First-principles data

At the r2SCAN level, the (10-10) surface of TeO3 [R-3c] (4.3 Å film) (remark: doubtful: the cells may differ in a second way, such as a distortion that only some of them made, so their differences needn't come from the stated change) shows a CBM depth below vacuum of 7.22 eV.

According to r2SCAN, a (001) surface slab of Sr₂SbBr (~10 Å thick ({100} of the parent cubic lattice)) has a CBM depth below vacuum of 2.55 eV.